Calculated properties

Sc3Ru2PdIn3 (#189) by DFT-PBEsol → bulk modulus 118 GPa
Sr2MgAu (#123) by PET-OMat-S (machine-learned potential) → bulk modulus 26 GPa
AlGa3NPAs2 (#8) by GFN1-xTB (tight binding) → bulk modulus 69 GPa
AuN2Te (#2) by PET-OMat-S+D3(BJ) (machine-learned potential) → bulk modulus 9 GPa